DFT results

* C [Fd-3m], La on C's site, neutral, 1 unpaired electron: DFT (PBEsol) (remark: rough, as its electronic state depends on the k-points; the force constants are rough; sensitive to a small gap between the defect's levels) on-site force constant of La along the softest direction 29.8 eV/Å², on-site force constant of La along the intermediate principal axis 29.8 eV/Å², on-site spring constant k<sub>max</sub> of lanthanum in the direction of greatest stiffness 52.1 eV/Å²
* wurtzite GaN, lanthanum-on-gallium substitution, q = +1, 1 unpaired spin: DFT (PBEsol) (remark: rough, as its electronic state depends on the k-points; sensitive to a small gap between the defect's levels) on-site force constant of La along the softest direction 14.6 eV/Å², on-site force constant of La along the intermediate principal axis 14.7 eV/Å², on-site spring constant k<sub>max</sub> of lanthanum in the direction of greatest stiffness 18.4 eV/Å²